{"compound": "hexagonal Y3ZrTiSn3", "space_group": "P-6c2", "method": "DFT-r2SCAN", "shear modulus [GPa]": 53, "Young's modulus [GPa]": 129}